tetragonal BaPtSi₃ (space group I4mm, #107), uniaxial strain ε = -1% along [001]; DFT (PBEsol); electronic DOS in a window of about ±0.2 eV centered on the Fermi energy: 0.339 states/eV per atom; E_strained − E_unstrained: 0.970 meV per atom; uniaxial stress (+ tensile, − compressive): -1.389 GPa